DFT results

With HSE, we obtain for Sc3PtGa5 (P-62m) a calculated Eg of 0.0 eV.

With HSE12s, we obtain for the (010) surface of WVO4 (Pmn21) (9.4 Å film) a calculated Eg of 0.0 eV.

Calculations on the (11-20) surface of CsO3Br (R3m) (9.7 Å film) with PBEsol+D3 yield a calculated Eg of 4.6 eV.

Calculations on 4H-silver iodide with HISS yield a calculated Eg of 3.0 eV. As measured, AgI (phase not stated) has a band gap of 2.8 eV (direct).

With HISS, we obtain for the (010) surface of KLiO (Cmce) (9.5 Å film) a calculated Eg of 3.5 eV.

With HISS, we obtain for the (110) surface of CN4NbTi4 (I4/mmm) (8.5 Å slab) a calculated Eg of 0.0 eV.

Calculations on the (010) surface of GaO2Tl (Ima2) (12.0 Å slab) with HSE yield a calculated Eg of 3.1 eV.

With HISS, we obtain for a slab model of the (0001) surface of Fe7Ni2 (~7 Å thick ({111} of the parent cubic lattice), outermost Fe replaced by Co) a calculated Eg of 0.0 eV.

With HSE, we obtain for the (101) surface of Nb2Pt (I4/mcm) (6.0 Å film) a calculated Eg of 0.0 eV. When bulk Nb2Pt (P42/mnm) is measured, the band gap is 0 eV (a metal, no gap).

With r²SCAN, we obtain for the (110) surface of AlMgPdPt (F-43m) (17.4 Å slab) a calculated Eg of 0.0 eV.

With GGA-PBEsol, we obtain for HfNiGe2 (Pmn21) a calculated Eg of 0.0 eV.

Calculations on BaInRh2 (R-3m) with HSE yield a calculated Eg of 0.0 eV.